First-principles data

HSE06 predicts that MnPdNi2 in P4/mmm (remark: doubtful: it relaxed to a cell whose proportions differ from the given one's by over 8%) has an E_form of -0.38 eV/atom.

r2SCAN+SOC predicts that Ta2VC3 in P4/nmm has an E_form of -0.65 eV/atom.